CdI2-type vanadium dichloride was studied in PET-OMat-S+D3(BJ) (machine-learned potential) (remark: not the ground state), where its shear modulus (Hill average) equals 13.02 GPa, its Young's modulus (Hill average) equals 31.91 GPa, its elastic constant C11 equals 78.18 GPa, its elastic constant C12 equals 10.04 GPa, its elastic constant C13 equals 9.44 GPa and its elastic constant C33 equals 13.93 GPa.

Within PET-OMAD-S+D3(BJ) (machine-learned potential), SnF2Br2 (space group Cmmm) (+2.4% biaxial strain in the (010) plane) is found to have a lowest optical phonon at the zone centre (negative if imaginary) of 44.60 cm⁻¹.

SnAl2PbO6 (space group R32, #155) was studied in TPSS (remark: doubtful: it includes the strain energy of another functional's geometry), where its formation energy equals -2.09 eV per atom.

Within CHGNet 0.3.0 (machine-learned potential), V2TiTaO8 (space group Cm, #8) (-2% biaxial strain in the (001) plane) is found to have a volume of 12.5 Å³ per atom.